Computed values

Formula & Symmetry & System & Theory & Remark & Result \\
\hline
monoclinic ordered In₀.₁₂₅Al₀.₈₇₅N & Cm & tungsten interstitial (Wᵢ), alloy with ordered site occupancies & HSE06 & a lower state may be missing; a charge may not be stable; a further charge may be stable; this method missed its lab check & maximum stable charge state, q_max 6 e \\
ion-pair production in the gas phase (e + AlH₃(AsH₃) → AsH₃⁺ + AlH₃⁻ + e) & - & - & r2SCAN-D4//ωB97X-D3(BJ) & not checked against measurements & thermochemical threshold Eth(0 K) 9.66 eV \\
gas-phase dissociative ionization e⁻ + AlMe(tBu) → Al(tBu)⁺ + CH3 + 2 e⁻ & - & - & PBE0-D3(BJ)//ωB97X-D3(BJ) & not checked against measurements & thermochemical threshold Eth(0 K) 8.82 eV \\
model 2 of the a-SiO₂/a-InGaZnO₄ interface with a nearby O vacancy and added H & - & 5.7 Å into the a-SiO₂ from interface 2 & r2SCAN & one site in one model; the passivant doesn't stay bonded at the defect; its depth differs with its charge; the same calculation in HSE06 missed its lab check & thermodynamic transition level ε(+3/+1) relative to the valence band maximum of amorphous InGaZnO₄ 0.82 eV \\
(1̄11)-oriented monoclinic HfO₂ after surface hydroxylation (2.3 × 10¹⁴ terminal and 2.3 × 10¹⁴ bridging OH groups/cm²) & - & Cl atom (bonded to Si; one of 3 alike) of intact adsorbed Si2Cl6, coverage 0.76 × 10¹⁴ cm⁻² & HSE06 ΔSCF on r2SCAN+rVV10 geometries & not checked against measurements; partly dissociated, with a bond stretched by over 18%; at best metastable, as a reacted form is lower & Cl 2p3/2 XPS chemical shift referenced to the Cl atom bonded to Si in the free Si₂Cl₆ molecule -1.93 eV \\
C interstitial in an Mo(110)/amorphous Al₂O₃/Mo(110) stack & - & 1.3 angstrom from the electrode's outer atomic plane at interface no. 1, 8.9×10¹³ per square centimetre & LAK & one site in one model; unstable Bader basins & change in the electrode's Bader electron count caused by the defect -1.04; atoms-in-molecules (AIM) net charge on the carbon atom -2.14 e \\
MgO(100)-supported Ta_4 cluster (bare support) & - & most stable configuration found, no reaction with the surface & PBEsol & the same calculation in r2SCAN+rVV10 missed its lab check & island binding energy per atom with respect to well-separated adatoms (> 0 if bound) 3.51 eV; binding energy of one atom to the rest of the adsorbed cluster, relative to an isolated adatom (positive if bound) 5.83 eV; formation energy per atom relative to the bulk metal 3.21 eV; mean adsorption energy per atom relative to free atoms (positive = exothermic) 5.72 eV; binding energy relative to separate adsorbed clusters of 2 and 2 atoms (positive if bound) 5.00 eV \\
the gas-phase dissociative ionization e⁻ + TiF2(NH2) → TiF2⁺ + NH2 + 2 e⁻ & - & - & CCSD(T)//ωB97X-D3(BJ) & not checked against measurements & thermochemical threshold Eth(0 K) 12.13 eV \\
clean (110) surface of molybdenum & - & bis(diethylamino)silane adsorbed on a full inhibitor layer of butanethiol (bound by BuSH → C4H9S* + ½ H2; 5.9 per nm²), less one molecule per cell,, 1.54 nm² supercell & transition-state theory on optB88-vdW//r2SCAN+rVV10 & not checked against measurements; with estimated vibrations & lg(k_des/s⁻¹), molecular desorption, T = 150 °C 11.0; lg(k_des/s⁻¹), molecular desorption, T = 250 °C 12.6 \\
alpha-cristobalite SiO₂ (101) surface, single silanol coverage 4.9 /nm² & - & reaction Hf-O-H* + TiCl4 → Hf-O-TiCl3* + HCl (next cycle's ligand exchange; following O-H* + HfCl4 → O-HfCl3* + HCl and then O-HfCl3* + H2O → O-HfCl2(OH)* + HCl and then O-HfCl2(OH)* + H2O → O-HfCl(OH)2* + HCl and then O-HfCl(OH)2* + H2O → O-Hf(OH)3* + HCl; the grafted Hf is bonded to one O and one OH of the surface), 1.63 nm² surface cell & r2SCAN+rVV10 & this method missed its lab check on barriers; a lower path may exist; other bonds change too & activation barrier relative to the start of the reaction pathway 1.12 eV; TS energy vs. separated reactants -0.37 eV; Ea,rev (from adsorbed products) 0.19 eV; overall activation energy, largest rise from any state to a later one, with desorption included 1.23 eV \\
(Lu,Ta)-codoped Hf₀.₅Zr₀.₅O₂ in the non-polar Pbcn phase, with Lu on 3.12% and Ta on 3.12% of cation sites & - & fully relaxed Hf₁₅Zr₁₅LuTaO₆₄ supercell, one special quasi-random structure & PBEsol & not checked against measurements & shortest pseudocubic lattice parameter 4.944 Å; middle pseudocubic lattice parameter 5.202 Å; largest pseudocubic lattice parameter 5.700 Å \\
CCHCHCC on Al/Rh-terminated RhAl(110) & - & - & rev-vdW-DF2 & - & smallest bond length between C of the adsorbate and Al of the surface 2.00 Å; smallest bond length between C of the adsorbate and Rh of the surface 2.03 Å; longest carbon-carbon bond length in the adsorbate 1.40 Å; length of the longest C-H bond within the adsorbed species 1.10 Å \\
InGaZnO₄ (amorphous) & - & Ga atom (bonded to 5 O; 3.38 Å from the defect) at interstitial H (charge +1; as a hydroxyl; nearest metals Ga at 2.5 Å, Zn at 2.6 Å, Zn at 2.7 Å, In at 2.7 Å and Zn at 3.1 Å) & r2SCAN & such values missed their lab check; a learned potential made the glass & ⁷¹Ga QCC (C_Q) 20.3 MHz; EFG tensor asymmetry 0.25 \\
pristine aluminum (111) substrate & - & Cl atom (bonded to Al of the surface) of reacted SiCl4 (split into Cl3Si (on Al) and Cl (on Al)), coverage 0.91 × 10¹⁴ cm⁻² & r2SCAN ΔSCF on r2SCAN+rVV10 geometries & not checked against measurements; other products may be lower & ΔBE(Cl 2p3/2) vs. Cl bonded to Si in SiCl₄(g) (adsorbate-free surface work function Φ added) -4.59 eV; initial-state component of the Cl 2p3/2 binding energy shift with respect to Cl bound to Si in gaseous SiCl₄, vacuum-referenced by adding the adsorbate-free surface's work function -1.91 eV; final-state component ΔE_final of the Cl 2p3/2 shift from Cl bonded to Si in SiCl₄ gas, after addition of the work function of the surface without adsorbate -2.68 eV \\
gas-phase reaction Hf(NHEt)(NMe2)3 → HfH(NMe2)3 + HN=CHMe & - & - & transition-state theory on PBE0-D3(BJ) & not checked against measurements; the saddle lies below the separated products & common logarithm of the unimolecular rate coefficient in the high-pressure limit (s⁻¹), 200 °C -6.2; common logarithm of the unimolecular rate coefficient in the high-pressure limit (s⁻¹), 300 °C -2.8; common logarithm of the unimolecular rate coefficient in the high-pressure limit (s⁻¹), 400 °C -0.5 \\
rhombohedral La₂Rh₇ & R3̄m & structure optimized with r2SCAN & LAK + Boltzmann transport with a constant relaxation time & the same calculation in r2SCAN missed its lab check on Hall coefficients for a constant mean free path; so anisotropic that a polycrystal's value can lie far from the mean & low-field Hall coefficient R0 for H ∥ a at T = 295 K -0.237 ×10⁻¹⁰ m³/C; ordinary weak-field Hall coefficient at 295 K with the field along the c axis (negative for electron-like carriers) 1.63 ×10⁻¹⁰ m³/C; directional mean of the ordinary Hall coefficient for ωcτ ≪ 1 at 295 K (RH < 0 for electrons) 0.384 ×10⁻¹⁰ m³/C \\